Calculated properties

With PET-OMAD-S (machine-learned potential), we obtain for CdAl2O4 (space group P-42m) a lowest optical-branch frequency at the BZ center (negative for an imaginary mode) of 91.77 cm^-1, a directionally averaged lattice thermal conductivity κ$_{L}$ at 300 K of 13.91 W/mK, a phonon thermal conductivity κ$_{ph}$ in the plane normal to c at 300 K of 16.66 W/mK, a lattice thermal conductivity κ$_{L}$ along c at 300 K of 8.411 W/mK and a Tr(κ$_{L}$)/3 at 300 K with zero isotopic mass variance of 14.07 W/mK.